First-principles data

Crystal, Case, Theory, Remark, Stable charge state throughout the Si band gap [e]
N on Si's site with added H near the interface of SiO2 on Si(001) (model 2), 8.3 Å into the Si from interface 1, r2SCAN, one site in one model; shallow levels aren't counted; the passivant doesn't stay bonded at the defect, 0.00